* CH<sub>3</sub>OH on Ru(10-15) with 1.2 dmpd nm⁻² preadsorbed, 1.69 nm² cell, dmpd: 2,4-dimethylpentadienyl: RPBE//rev-vdW-DF2 (remark: the same calculation in rev-vdW-DF2 missed its lab check on clean surfaces) energy of adsorption (negative = exothermic) -0.32 eV